When a gallium-on-arsenic antisite defect (GaAs) in zinc-blende GaAs (No. 216) (S = 1/2 center, net charge -1, symmetry ~C3v) is calculated with r2SCAN on HSE06 geometries, the total spin-up minus spin-down population of the As atoms is 0.41 electrons and the total spin-up minus spin-down population of the Ga atoms is 0.59 electrons. We ran PBEsol on HSE06 geometries on an arsenic–vacancy defect pair (AsSi–VO) in alpha-quartz SiO2 (charge state 0, total spin 1/2, approximate point group C1) and found that its total spin-up minus spin-down population of the As atoms is 0.18 electrons, its total spin-up minus spin-down population of the O atoms is 0.32 electrons and its total spin-up minus spin-down population of the Si atoms is 0.51 electrons.